Computed values

[RPBE on rescaled rev-vdW-DF2 geometries] Ru(10-10) with one Ru atom 4.6 Å below the surface replaced by I (remark: the same calculation in rev-vdW-DF2 missed its lab check on pure metals): I_Ru defect formation energy with chemical potentials fixed by gas-phase HI minus ½ H2 for I and the elemental solid for Ru = 4.24 eV
[rev-vdW-DF2] iodine substituted for one aluminum atom 2.7 Å beneath the aluminum-terminated (110) surface of gamma TiAl, Miller indices refer to the four-atom cell (remark: this method missed its lab check on pure metals): I_Al defect formation energy with chemical potentials fixed by gas-phase HI minus ½ H2 for I and the elemental solid for Al = 2.18 eV, energy of the impurity at this site relative to the same kind of site 5.5 Å deep (negative means more stable here) = 0.02 eV